First-principles data

Crystal	Symmetry	System	Functional	Remark	Result
electron-induced dipolar dissociation of gaseous AlH(SiH3) into AlH⁺ and SiH3⁻	-	-	r2SCAN-D4//ωB97X-D3(BJ)	not checked against measurements	thermochemical threshold E_th(0 K) 8.47 eV
one boron atom incorporated on the nickel sublattice of NiSi at 1.7 Å below the Ni/Si-terminated (111) face	-	B relaxes to an off-site position, axes chosen so that b < a < c	rev-vdW-DF2	this method missed its lab check on pure metals	E_f(B_Ni) vs. BH3(g) − 3/2 H2(g) and FM solid Ni 0.60 eV; ΔE_seg (this site minus the equivalent site at 4.0 Å depth) -0.85 eV
Br + Tc system (two neutral atoms in free space)	-	lowest state found, repulsive part of V(R), classical collision of moving Tc with stationary Br, lab-frame projectile energy	scalar-relativistic r2SCAN	not checked against measurements	nuclear stopping power per unit atomic number density at 223 eV 510 eV Å²; nuclear stopping power per unit atomic number density at 668 eV 976 eV Å²; nuclear stopping power per unit atomic number density at 2225 eV 1750 eV Å²; nuclear stopping power per unit atomic number density at 6676 eV 2760 eV Å²
CuAl2	I4/mcm	Ti-Ti pair (Ti on Al's site), θ phase structure, 96-site supercell, 2.72 Å apart, on lattice sites 2.69 Å apart, sharing no host neighbours	r²SCAN	not checked against measurements; may not be converged with the k-mesh	E_b (positive if bound) -0.071 eV
amorphous HfO2 film surface with an areal OH density of 6.7/nm²	-	reaction O-H* + Hf(NMe2)4 → O-Hf(NMe2)3* + HNMe2 (Hf(NMe2)4 = tetrakis(dimethylamido)hafnium) at a full inhibitor layer of trichloro(propyl)silane (bound by Si(nPr)Cl3 + H* → SiC3H7Cl2* + HCl; 2.5 per nm²), at a gas pressure of 10 Pa, in a 1.19 nm² simulation cell	transition-state theory on r2SCAN+rVV10	not checked against measurements; a higher saddle may lie on the way; a surface atom is drawn up, over an unknown barrier; an unconfirmed saddle; one patch of a glass that a learned potential made; with estimated vibrations	Arrhenius activation energy of the reaction from the adsorbed state at 250 °C 1.88 eV; log10 of the frequency factor for reaction of the adsorbed molecule in s⁻¹ at 250 °C 8.6; log k (base 10, k in s⁻¹) for the surface reaction from the adsorbed state at 250 °C -9.5; log10 of the probability of reaction per gas-surface collision at 250 °C -21.0
MoCp(CO)2 adsorbed on Mo(110) precovered with 11.4 O per nm²	-	slab cell with a surface area of 1.75 nm²	RPBE//rev-vdW-DF2	the same calculation in rev-vdW-DF2 missed its lab check on clean surfaces; the layer has a lower arrangement that the search missed	ΔE_form (ref. Mo(s), CH4(g), H2O(g), H2(g)) 9.35 eV; change in adsorption energy relative to the clean surface (positive = weaker binding) 1.87 eV
Al (aluminium)	Fm-3m, no. 225	pure shear stress on the (001) plane in the [100] direction	r²SCAN	-	small-strain shear modulus 48 GPa
am-SiO2 with a surface OH concentration of 4.1 per nm²	-	C atom (in a molecule with no bond to the surface; bonded to 3 H and C) of intact adsorbed SiMe3(OEt), areal coverage of 0.69 per square nanometer	HSE06 ΔSCF on r2SCAN+rVV10 geometries	not checked against measurements; one small patch, and a learned potential made the glass; the surface is metastable, as it has a lower form	core-level C 1s binding-energy shift (relative to C bonded to 3 H and C in gaseous SiMe3(OEt)) -0.21 eV
NH2/NH-terminated a-Si3N4 (4.3 NH2 nm⁻², 4.3 NH nm⁻²)	-	etch step (*N)3Si(NH2) + HF(g) + H2O(g) → (*N)3SiF + H2O(g) + NH3(g) (HF replacing NH2, with H2O as the proton's relay), at the silicon atom originally bound to nitrogen at 1.72, 1.75, 1.77 and 1.77 Å, with the 1.72 Å bond being cleaved, 1.16 nm² slab model	r2SCAN+rVV10	one patch of a glass that a learned potential made; one site of one small amorphous model; the saddle covers only a later part of the step; the surface is metastable, as it has a lower form	outward dipole moment of the cell at the TS relative to the unreacted surface -0.11 e Å; partial atomic charge (Hirshfeld) of the reacting Si in the transition structure 0.51 e; partial atomic charge (Hirshfeld) of the reacting N in the transition structure -0.20 e; partial atomic charge (Hirshfeld) of the reacting F in the transition structure -0.19 e; partial atomic charge (Hirshfeld) of the reacting O in the transition structure -0.29 e
Pd in place of one Mo atom 5.0 Å below the Si-terminated tetragonal MoSi2(112) surface	-	-	RPBE on rescaled rev-vdW-DF2 geometries	the same calculation in rev-vdW-DF2 missed its lab check on pure metals	formation energy of substitutional Pd on the Mo site (referenced to the elemental solids) 1.69 eV
amorphous mixed oxide of indium, gallium and zinc in the atomic proportions 2:1:2	-	Zn atom (bonded to 4 O; 3.95 Å from the defect) at interstitial H (charge -1; as a hydroxyl; nearest metals Zn at 2.3 Å, Zn at 2.4 Å, In at 2.5 Å, In at 2.7 Å and In at 3.3 Å)	r²SCAN	such values missed their lab check; a learned potential made the glass; metals trap two of the electrons, and in HSE06 such forms are almost never as stable as charge +1; includes a lasting rearrangement of the glass	⁶⁷Zn quadrupole coupling C_Q (eQV_zz/h) -20.0 MHz; η_Q 0.32
perovskite SrTiO3 with 1 Ca for Ti and 1 O vacancy in 8 formula units	-	lowest arrangement found, stress-free, space group P1, pseudocubic axes a ≤ b ≤ c, single domain at 0 K and fixed strain	DFT-LDA	the same calculation in r2SCAN+rVV10 missed its lab check; seems to include a switch that may be irreversible; the cell is polar, so this may be a frozen ferroelectric's response; omits the quantum motion that keeps real SrTiO3 non-polar	dielectric constant along b between fields of ±1 MV/cm 181; polarization change ΔP along b under a field of 1 MV/cm applied in the stiffer sense 7.94 μC cm⁻²; charged energy density for a b-axis field of 1 MV/cm with the dielectrically stiffer polarity 3.51 J/cm³; ΔP_b from 0 to 1 MV/cm (E ∥ b, softer sense) 23.90 μC cm⁻²; energy-storage density W at E = 1 MV/cm (E ∥ b, softer polarity) 8.94 J/cm³
gas-phase reaction Ti(NMe2)3(NiPr2) → Ti(NMe2)3 + NiPr2	-	-	r2SCAN-D4//PBE0-D3(BJ)	not checked against measurements	enthalpy of bond dissociation at 298 K 317.8 kJ mol⁻¹
RhCl(PF3)2 dissociation into RhCl(PF3) and PF3 on the Si-terminated (011) surface of MnP-type RhSi (lattice axes b < a < c)	-	-	harmonic transition-state theory on RPBE//rev-vdW-DF2	it probably has a faster way to split	log10(k_f/s⁻¹) at 200 °C 3.0; log10(k_f/s⁻¹) at 300 °C 4.6; log10(k_f/s⁻¹) at 400 °C 5.7; log10 k_b (s⁻¹ per site, unit coverages) at 300 °C 8.6; log₁₀ of the surface reaction probability per collision from the gas phase at 300 °C 0.0
amorphous Al2O3 film surface with an areal OH density of 7.2/nm²	-	(dimethylamino)trimethylsilane adsorbed, in-plane cell area 1.11 nm²	HSE06-D3(BJ)//r2SCAN+rVV10	not checked against measurements; one patch of a glass that a learned potential made; the slab has a lower form	energy change on adsorption of the intact molecule (negative if bound) -1.15 eV
ZB indium monoarsenide	-	copper interstitial, charge state +1, free-carrier scattering neglected, defect concentration 1 × 10²⁰ cm⁻³	HSE06 (partly with r2SCAN force constants) + T-matrix and Boltzmann transport	the same calculation in r2SCAN missed its lab check on dopants that give free carriers; the defect's scattering is probably a little low; rough, as an atom is too loosely held to be harmonic	average defect scattering rate of 0.5 THz phonons from the force-constant difference alone 0.058 ns⁻¹; average defect scattering rate of 1 THz phonons from the force-constant difference alone 27 ns⁻¹; average defect scattering rate of 1.5 THz phonons from the force-constant difference alone 33 ns⁻¹; average defect scattering rate of 2 THz phonons from the force-constant difference alone 39 ns⁻¹
an isolated pair of neutral Al and Ru atoms	-	lowest electronic state found, the interaction energy over the bare nuclei's repulsion	scalar-relativistic r2SCAN	not checked against measurements	screening function at an interatomic distance of 1.8 Å -0.000120; screening function at an interatomic distance of 2 Å -0.000505
otherwise H-covered Si(001)-2×1	-	band of the bend of SiH bonded to Cl and two Si (the lower in wavenumber of 2 such; one mode per cell) at the reacting site before the step Cl* + H* → HCl(g) (with one atom from each of two neighbouring top atoms that aren't dimerised (SiH-Cl and GeH-H); each site atom also has an outer H), 2.4 nm² cell	GGA-PBEsol	not checked against measurements; rough, from few k-points	IR band intensity per simulation cell (sum over both field directions parallel to the surface) 640 km/mol
amorphous SiCN:H dielectric whose H atomic fraction is 39% (represented by Si36N22C28H54)	-	reaction Si-CH3 + H2O → Si-OH + CH4 of one molecule with one Si-CH3 bond, mean of representative bonds, n = 3	r2SCAN on r2SCAN+rVV10 geometries	the same calculation in r2SCAN+rVV10 missed its lab check on reaction energies; the glass is a bond-switching model	reaction energy ΔE (from the isolated molecule and bare glass, byproduct released as gas, negative if favorable) -1.31 eV
amorphous In-Zn oxide (In:Zn = 1:2)	-	O vacancy (charge +1; the missing O was bonded to 1 In and 2 Zn; nearest metals Zn at 1.9 Å, Zn at 1.9 Å, In at 2.1 Å, Zn at 3.3 Å and Zn at 3.4 Å)	r²SCAN	not checked against measurements; a learned potential made the glass; this form is never the stable one in HSE06	rms width of the whole ESR spectrum from In, Ga and H hyperfine coupling 66.2 mT; square root of the second central moment of the full EPR spectrum due to In, Ga and H hyperfine interactions without the nucleus contributing most 3.0 mT; spin delocalization (participation ratio, fraction of the ~160-atom cell) 0.094
rock salt AlN with Mg on 8.33% of the cation sites and Si on 8.33% of the cation sites	-	stress-free, one quasi-random Al40Mg4Si4N48 cell	HSE06 on r2SCAN+rVV10 geometries	this method missed its lab check	calculated electronic band gap (counting any defect levels) 5.20 eV
ScF3(100) (5-fold-coordinated site)	-	reaction ScCl2* + F* + SiCl4(g) → ScCl3* + SiFCl3(g) at a top Sc atom (originally bonded to 5 F), 1.62 nm² slab cell	r2SCAN+rVV10	not checked against measurements; a state may be metastable	reaction energy of the ligand uptake step -0.24 eV
4H-SiC	P63mc	B on C's site next to interstitial C, 4H polytype, charge 0, spin 1/2, on the quasi-cubic site of C, about Cs symmetry, nucleus: C with 1 B at 1.39 Å and 2 Si at 1.77 Å, with the most spin	PBEsol on HSE06 geometries	this charge is never the stable one	¹³C isotropic hyperfine parameter a_iso 44.5 MHz; b(¹³C) (where A∥ = a + 2b) 36.2 MHz; spin-up minus spin-down electron count in the atom's Voronoi cell 0.375 electrons
a Si dangling bond (backed by three N) with added O near the interface of SiO2 on Si3N4	-	2.0 Å into the amorphous Si3N4 from interface 1	HSE	one site in one model; a lower structure may be missing; the defect moves or rebonds away from this site; this method missed its lab check	0/-1 trap level above the valence band edge of amorphous Si3N4 1.05 eV
gas-phase PH3 elimination from TaF5(PH3)⁻ yielding TaF5⁻	-	-	ωB97M-V//ωB97X-D3(BJ)	not checked against measurements	0 K dissociation energy 0.26 eV
Si0.5Ge0.5(100)-(2×1), with one F on each dimer atom	-	etch step (*Ge)2SiF2 → the surface without it + SiF2(g) (SiF2 leaving; once the site has reacted with 1 F2), at a site where one Si atom starts bonded to F at 1.58, F at 1.59, Ge at 2.37, Ge at 2.37 Å, 1.22 nm² cell	r2SCAN+rVV10	one random arrangement of the alloy	zero-point correction to the reaction energy to the separated products -0.10 eV
polar orthorhombic ZrO2 (space group 29) with cation-site Ca at 3.12% and compensating O vacancies on 1.56% of the O sublattice	-	(111) epitaxial film, biaxial strain of +2%, alloy modelled by one Zr31CaO63 SQS, spatially uniform switching by oxygen transit through the metal planes, via Pbcm	GGA-PBEsol	not checked against measurements	polarization switching barrier 141.9 meV per formula unit; ΔE(reversed − initial), same dopant site occupancy -1.3 meV per formula unit; ferroelectric polarization P_s along c, half of the total reversal 2P_s 69.2 μC cm⁻²
GaAs (110) surface, otherwise clean	-	reaction CH3* + H* → CH4(g) (recombinative desorption) at two top atoms that surface each other across a trough (Ga-CH3 and As-H), in-plane supercell area 1.35 nm²	RPBE//r2SCAN+rVV10	r2SCAN+rVV10 missed its lab check on barriers	ΔE‡ 1.17 eV; barrier for the back reaction of the adsorbed products 2.11 eV
reaction Al(C2H5)2* + TiF4* → Al(C2H5)2F* + TiF3* on the Al-terminated Al3Ti(110) surface	-	-	RPBE//rev-vdW-DF2	further bonds break past the saddle	reaction barrier referenced to the separately adsorbed reactants 0.72 eV
one Al atom on a free-standing octahedral (1T) SnS2 monolayer missing one S atom from its upper face	-	-	r2SCAN+rVV10	not checked against measurements; may not be converged; a trap on the path costs more to leave; from below, a trap on the path costs more to leave; the highest hop lies on one face, not in the crossing	top-to-bottom penetration barrier (E_b) from the as-landed adsorbed state 0.92 eV; energy barrier for penetration through the sheet from below, measured from the landing site 2.58 eV
reaction CH3NCCH2* + O* → CH2CNCH2* + OH* on the Cu(111) surface	-	-	optB88-vdW//rev-vdW-DF2	not checked against measurements	energy of reaction with all species adsorbed separately -0.23 eV
BLaNNi	P4/nmm, no. 129	at the r2SCAN equilibrium geometry	r²SCAN	-	average carrier speed at the Fermi level 5.31 ×10⁵ m/s